DFT results

AM05 run on HgIn4As4Se (R3m) (remark: doubtful: it includes the strain energy of another functional's geometry) finished: enthalpy of formation = -0.3 eV atom⁻¹
r2SCAN+D3(BJ)-ATM run on Ti3InS6 (R-3) finished: enthalpy of formation = -1.5 eV atom⁻¹
r2SCAN run on LaNiCu2 (R3m) finished: enthalpy of formation = -0.2 eV atom⁻¹
LDA run on K4In4As3P (P1) (remark: doubtful: it includes the strain energy of another functional's geometry) finished: enthalpy of formation = -0.5 eV atom⁻¹